1. *MoO(OH) → *MoO2 + *H over Mo(110): harmonic transition-state theory on rev-vdW-DF2 (remark: this method missed its lab check on barriers) log10 k_fwd (s⁻¹) at 200 °C 7.9, log10 k_fwd (s⁻¹) at 300 °C 8.8, log10 k_fwd (s⁻¹) at 400 °C 9.5, log10 kb (s⁻¹ per site, unit coverages) at 300 °C -0.2
2. substitutional N at the O site in a-InGaZnO with In:Ga:Zn = 5:1:3, O site, original bond lengths 1.99 Å (Zn), 2.05 Å (In), 2.09 Å (In): r²SCAN (remark: a learned potential made the glass; not checked against measurements, and a related check on crystals missed; one site in one model; in a larger cell the conduction band may take its electrons) ΔE_rxn of O vacancy filling (½N2 reference, charge 0 → -1, EF = EC, negative when favored) 1.79 eV, ΔE_rxn of O vacancy filling (½N2 reference, charge +2 → -1, EF = EC, negative when favored) 2.24 eV
3. freestanding Al2O3 thin film with (100) surfaces and 6 cation layers derived from the bulk θ structure (C2/m), indices based on a 11.8 × 2.9 × 5.6 Å unit cell, bare surfaces: r²SCAN+rVV10 (remark: not checked against measurements; the k-mesh can miss a band edge) ionization energy averaged over both surfaces 7.12 eV, electron affinity χ (two-surface average) 1.92 eV, calculated band-gap energy (counting any surface states) 5.2 eV
4. hydroxylated α-cristobalite SiO2(101) (single silanols, 4.9 OH/nm²), gain peak (mostly the O-H stretch of hydrogen-bonded OH bonded to Si) in the infrared difference spectrum (after less before, reacting groups only, field normal to the surface, 20 cm-1 line width) of the step O-H* + SiMe2(NMe2)2 → O-SiMe(NMe2)2* + CH4, 1.6 nm² per periodic cell: r²SCAN+rVV10 (remark: not checked against measurements; the product may have lower forms) per-cell gain in infrared absorption intensity, given as that of one equally tall line 1000 km/mol
5. amorphous indium gallium zinc oxide with an atomic ratio of In:Ga:Zn = 3:1:2, O atom (bonded to 2 In and 2 Zn; 2.51 Å from the defect) at an O vacancy holding one H (charge -1; as H on metal; the missing O was bonded to 3 In and 1 Zn; nearest metals Zn at 1.7 Å, In at 2.1 Å, In at 2.4 Å, In at 2.5 Å and In at 3.5 Å): r²SCAN (remark: not checked against measurements; a learned potential made the glass; it may ionize in a larger cell; metals trap two of the electrons, and in HSE06 such forms are almost never as stable as charge +1; without the cell's charged background, about 0.2 eV higher per unit of positive charge; with the core hole its sign may differ) initial-state O 1s core-level binding energy shift relative to the O average in the defect-free film -0.42 eV, initial-state chemical shift of the O 1s XPS binding energy from the same atom's defect-free value -0.20 eV
6. clean Cu(111) surface, reaction C4H10N* → C4H9* + HN* at a full inhibitor layer of butylamine (bound by BuNH2 → C4H10N* + ½ H2; 6.1 per nm²), in-plane cell area 1.48 nm²: r²SCAN+rVV10 N–C separation at the saddle point for the bond that breaks 2.20 Å, lower limit on the imaginary-mode wavenumber at the TS 379 cm-1
7. 4H-SiC (space group P63mc), Mg_Si–Va_C pair, hexagonal C site plus cubic (k) Si site, M(q = 0) = 0 μ_B, M(q = -1) = 1 μ_B: HISS mass-weighted displacement ΔQ between charge states 0 and -1 1.45 amu^½ Å, largest single-atom relaxation between charge states 0 and -1 0.15 Å
8. S substituting for Al at the coincidence interface of Al3Sc(111) with N-terminated WC-type TaN(0001), substituting at the most open Al lattice site, areal density one solute per 0.87 nm², 1:4 cell matching, rotation angle 0°, TaN in-plane strains of -1.6% and -1.6%: r²SCAN (remark: not checked against measurements; an idealized interface, with no sites tried inside the TaN) E_seg relative to a substitutional site in bulk Al3Sc (negative if bound) -0.44 eV